RPBE//rev-vdW-DF2 predicts that the reaction Hf(N(CH3)2)4* → Hf(N(CH3)2)3* + N(CH3)2* on Si-terminated HfSi(210) (axes b < c < a) has an energy of the transition state relative to the gas-phase reactant of 0.45 eV.
ωB97X-D3(BJ) predicts that the TS of the ligand exchange SiHCl(CH3)2(g) + SiH4(g) → SiH2ClCH3(g) + SiH3CH3(g) (singlet path) has a magnitude of the imaginary frequency of 340 cm-1, a Si-Si distance (additional bond between the two reactants) of 2.60 Å, a Si-Si Mayer bond order (additional bond between the two reactants) of 0.34 and a total Hirshfeld charge on the first reactant's atoms of 0.04 e.